First-principles data

| Formula | Symmetry | Theory | Result |
|---|---|---|---|
| CTe2 | Cmce | optB88-vdW | volume 35 Å³ per atom |
| PtCu3 | Pmm2 | TASK | reflectance at 589 nm 61.43 %; refractive index at 589 nm 2.499; extinction coefficient at 589 nm 3.698; refractive index at 193 nm 1.385; extinction coefficient at 193 nm 1.696 |